Calculated properties

ordered Cd0.25Zn0.75S0.75Se0.25 [P3m1, trigonal], +3% (0001) biaxial strain; PBE0@PBE; theoretical minimum vertical band gap: 3.171 eV
corundum-type In2O3; revPBE+D3(BJ); theoretical minimum vertical band gap: 1.149 eV [observed: In2O3 (cubic, Ia-3): band gap 2.8 eV (direct)]
Mg1 N1 Sb1 Si1 [P3m1, trigonal], uniaxial [0001] strain of +2%; HSE; theoretical minimum vertical band gap: 0.668 eV
Cd1 Pb1 S1 Se1 [R3m, rhombohedral], uniaxial [0001] strain of +2%; LDA; theoretical minimum vertical band gap: 0.859 eV